Simulation summary

According to r2SCAN, AuAg₃(0 0 1) surface (Cmcm) (slab thickness = 7.1 Å) (remark: doubtful: the k-mesh, or the interpolation on it, may be too coarse) has a near-Fermi-level density of states (DOS, window half-width ≈ 0.2 eV) of 0.509 states/eV per atom.